Simulation summary

Within r2SCAN, an O atom (neighbours Zn at 2.03 Å (which has 4 O), In at 2.12 Å (5 O), Zn at 2.15 Å (5 O), In at 2.16 Å (6 O); 4.91 Å from the defect) at an O vacancy (charge +1; the missing O was bonded to 1 Ga and 2 Zn; nearest metals Ga at 1.8 Å, Zn at 1.9 Å, Zn at 2.2 Å, Zn at 3.2 Å and Zn at 3.5 Å) in low-density a-InGaZnO₄ model with ρ = 5.53 g·cm⁻³ (remark: not checked against measurements; a learned potential made the glass; this form is never the stable one in HSE06) is found to have an A_iso(¹⁷O) of -67.0 MHz, a principal ¹⁷O hyperfine coupling constant of smallest magnitude of -51.0 MHz, a principal value of A(¹⁷O) with the second-largest magnitude of -51.0 MHz and a principal value of A(¹⁷O) with the largest magnitude of -98.0 MHz.